Crystal & Case & Functional & Remark & Result \\
\hline
dehydrated amorphous SiO2 with strained, exposed Si sites and 1.4 free OH/nm² & C atom (in C4F6; bonded to F and 2 C, and to Si of the surface) of reacted hexafluorobutadiene (inserted into a surface Si-O bond), adsorbed at a surface density of 0.69 × 10¹⁴ per cm² & r2SCAN ΔSCF on r2SCAN+rVV10 geometries & not checked against measurements; one small patch, and a learned potential made the glass; the surface is metastable, as it has a lower form; other products may be lower & core-level C 1s binding-energy shift (relative to C bonded to 2 C and F in gaseous C4F6) -0.85 eV; initial-state part of the C 1s shift (relative to C bonded to 2 C and F in gaseous C4F6) 0.21 eV; final-state (screening) part of the C 1s shift (relative to C bonded to 2 C and F in gaseous C4F6) -1.06 eV \\
bare (0001) surface of α-Al2O3 & C atom (bonded to H and 2 C) of intact adsorbed acetylacetone (enol), adsorbed at a surface density of 0.73 × 10¹⁴ per cm² & PBEsol ΔSCF on r2SCAN+rVV10 geometries & not checked against measurements; at best metastable, as a reacted form is lower; less sure, as electrons probably drifted into a level that the hole pulls down & chemical shift ΔE_b of the C 1s photoelectron line, taking C attached to H and 2 other C in gaseous acetylacetone as zero 0.37 eV \\
a-HfO2 (6.7 OH/nm²) & C atom (bonded to 3 H and C) of intact adsorbed butanal, adsorbed at a surface density of 0.84 × 10¹⁴ per cm² & r2SCAN ΔSCF on r2SCAN+rVV10 geometries & not checked against measurements; one small patch, and a learned potential made the glass; a bond of the surface opens & core-level C 1s binding-energy shift (relative to C bonded to 3 H and C in gaseous butanal) -1.14 eV; initial-state part of the C 1s shift (relative to C bonded to 3 H and C in gaseous butanal) -0.17 eV; final-state (screening) part of the C 1s shift (relative to C bonded to 3 H and C in gaseous butanal) -0.97 eV \\
clean Mo(110) & C atom (bonded to H and 2 C, and to Mo of the surface) of intact adsorbed acetylacetone (enol), adsorbed at a surface density of 0.89 × 10¹⁴ per cm² & r2SCAN ΔSCF on r2SCAN+rVV10 geometries & not checked against measurements & core-level C 1s binding-energy shift (relative to C bonded to H and 2 C in gaseous Hacac, after adding the adsorbate-free surface's work function) -1.34 eV; initial-state part of the C 1s shift (relative to C bonded to H and 2 C in gaseous Hacac, after adding the adsorbate-free surface's work function) 1.60 eV; final-state (screening) part of the C 1s shift (relative to C bonded to H and 2 C in gaseous Hacac, after adding the adsorbate-free surface's work function) -2.94 eV \\
Si(110) surface with each outermost Si atom capped by one H atom & C atom (in C2H5O2; bonded to 3 H and C) of reacted acetic acid (turned into C2H5O2 (with H from the slab, on Si)), adsorbed at a surface density of 0.80 × 10¹⁴ per cm² & PBEsol ΔSCF on r2SCAN+rVV10 geometries & not checked against measurements; other products may be lower & C 1s XPS chemical shift referenced to the C atom bonded to C and 3 H in the free AcOH molecule -1.79 eV \\
amorphous InGaZnO4 with 6.9 OH per nm² & C atom (in C8H25N4Sn; bonded to 3 H and N; one of 8 alike) of reacted Sn(NMe2)4 (turned into C8H25N4Sn (with H from the slab, on Ga and O)), coverage 0.86 per nm² & PBEsol ΔSCF on r2SCAN+rVV10 geometries & not checked against measurements; one small patch, and a learned potential made the glass; the surface is metastable, as it has a lower form; other products may be lower & C 1s core-level shift relative to C bonded to 3 H and N in gas-phase Sn(NMe2)4 -0.29 eV \\
Ru(0001) slab with H adatoms in threefold fcc sites at full monolayer coverage & C atom (in C2H3; bonded to H and C, and to 3 Ru of the surface) of reacted C2H2 (turned into C2H3 (with H from the slab, on Ru)), adsorbed at a surface density of 0.99 × 10¹⁴ per cm² & r2SCAN ΔSCF on r2SCAN+rVV10 geometries & not checked against measurements; other products may be lower & C 1s XPS chemical shift with respect to C bonded to H and C in C2H2 gas, with the work function of the surface before adsorption added -2.44 eV; initial-state part of the C 1s shift (relative to C bonded to H and C in gaseous C2H2, after adding the adsorbate-free surface's work function) 1.93 eV; final-state (screening) part of the C 1s shift (relative to C bonded to H and C in gaseous C2H2, after adding the adsorbate-free surface's work function) -4.37 eV \\
OH-covered β-Ga2O3(010) (terminal hydroxyl density 5.8 nm⁻², bridging hydroxyl density 5.8 nm⁻²) & C atom (in C2H6Ga; bonded to 3 H and Ga; one of 2 alike) of the adsorbed product of the step O-H* + GaMe3 → O-GaMe2* + CH4, adsorbed at a surface density of 0.73 × 10¹⁴ per cm² & HSE06 ΔSCF on r2SCAN+rVV10 geometries & not checked against measurements; the product may have lower forms & C 1s core-level shift relative to C bonded to 3 H and Ga in gas-phase GaMe3 -1.06 eV \\
clean Cu(111) & C atom (bonded to 2 H and O, and to Cu of the surface) of intact adsorbed HCHO, adsorbed at a surface density of 1.14 × 10¹⁴ per cm² & RPBE ΔSCF on r2SCAN+rVV10 geometries & not checked against measurements & shift in C 1s binding energy from that of C bonded to 2 H and O in HCHO vapor, after adding the surface's pre-adsorption work function -5.58 eV \\
bare (001) surface of C54-TiSi2 & C atom (bonded to H and 2 C, and to Ti of the surface) of intact adsorbed HfCp(NMe2)3, adsorbed at a surface density of 0.64 × 10¹⁴ per cm² & r2SCAN ΔSCF on r2SCAN+rVV10 geometries & not checked against measurements; the thin slab distorts; the surface is metastable, as it has a lower form; partly dissociated, with a bond stretched by over 18% & core-level C 1s binding-energy shift (relative to C bonded to H, 2 C and Hf in gaseous HfCp(NMe2)3, after adding the adsorbate-free surface's work function) -1.92 eV; initial-state part of the C 1s shift (relative to C bonded to H, 2 C and Hf in gaseous HfCp(NMe2)3, after adding the adsorbate-free surface's work function) 0.06 eV; final-state (screening) part of the C 1s shift (relative to C bonded to H, 2 C and Hf in gaseous HfCp(NMe2)3, after adding the adsorbate-free surface's work function) -1.98 eV \\
bare (101) surface of anatase TiO2 & C atom (in C3H9Si; bonded to 3 H and Si; one of 3 alike) of the adsorbed product of the step SiMe3(NMe2) → SiMe3* + NMe2*, adsorbed at a surface density of 0.86 × 10¹⁴ per cm² & PBEsol ΔSCF on r2SCAN+rVV10 geometries & not checked against measurements; the product may have lower forms & C 1s core-level shift relative to C bonded to 3 H and one Si in gas-phase SiMe3(NMe2) -0.21 eV \\
clean Ir(111) & C atom (bonded to 3 F and C) of intact adsorbed CF3COOH, adsorbed at a surface density of 0.98 × 10¹⁴ per cm² & r2SCAN ΔSCF on r2SCAN+rVV10 geometries & not checked against measurements & C 1s core-level shift (CLS) referenced to C with 3 F and one C as neighbors in the free CF3COOH molecule, with the surface's pre-adsorption work function added -2.63 eV; initial-state part of the C 1s XPS chemical shift relative to carbon with 3 F and one C as bonded neighbors in CF3COOH vapor (work function of the surface before adsorption added) -0.24 eV; C 1s final-state shift vs. C bonded to 3 F and one C in gas-phase CF3COOH after addition of the adsorbate-free substrate's work function -2.39 eV \\
monoclinic HfO2(001) between Ti3AlC(001) electrodes & C atom (bonded to 6 Ti at 2.02 to 2.21 Å; 3.0 Å from the defect's centre; 1.9 Å into the electrode from the electrode's outer plane) at interstitial O (4.1 Å into the electrode from the electrode's outer plane) in a stack & PBEsol ΔSCF on r2SCAN geometries & atoms' shifts narrowly missed their lab check; one small model of the interface; the stack's own moments are left out & C 1s binding energy shift with respect to the same atom without the defect 0.05 eV; C 1s ΔBE, initial-state part (with defect minus without, same atom) 0.06 eV; contribution of final-state screening to the carbon 1s XPS shift compared with the same atom without the defect -0.01 eV \\
clean NiAl(110) & C atom (bonded to 3 H and N; one of 8 alike) of intact adsorbed Hf(NMe2)4, adsorbed at a surface density of 1.08 × 10¹⁴ per cm² & PBEsol ΔSCF on r2SCAN+rVV10 geometries & not checked against measurements & C 1s XPS chemical shift vs. C bonded to 3 H and N in tetrakis(dimethylamido)hafnium vapor with the work function of the adsorbate-free surface added -0.71 eV \\
clean W(110) & C atom (bonded to H and 2 C, and to W of the surface; C-C 1.45 to 1.46 Å, C-surface W 2.19 Å; one of 2 alike) of intact adsorbed pyridine, adsorbed at a surface density of 0.88 × 10¹⁴ per cm² & PBEsol ΔSCF on r2SCAN+rVV10 geometries & not checked against measurements & core-level C 1s binding-energy shift (relative to C bonded to H and 2 C in gaseous pyridine, 1.39 and 1.39 Å from its heavy neighbours, after adding the adsorbate-free surface's work function) -1.80 eV \\
clean monoclinic ZrO2(-111) surface & C atom (in C5H7O2; bonded to 3 H and C; one of 2 alike) of reacted acetylacetone (enol) (split into C5H7O2 (on Zr) and H (on O)), adsorbed at a surface density of 0.75 × 10¹⁴ per cm² & r2SCAN ΔSCF on r2SCAN+rVV10 geometries & not checked against measurements; other products may be lower & ΔBE(C 1s) vs. C bonded to 3 H and C in Hacac(g) (heavy neighbor at 1.50 Å) -0.75 eV; initial-state part of the C 1s shift (relative to C bonded to 3 H and C in gaseous Hacac, 1.50 Å from its heavy neighbour) 0.43 eV; final-state (screening) part of the C 1s shift (relative to C bonded to 3 H and C in gaseous Hacac, 1.50 Å from its heavy neighbour) -1.18 eV \\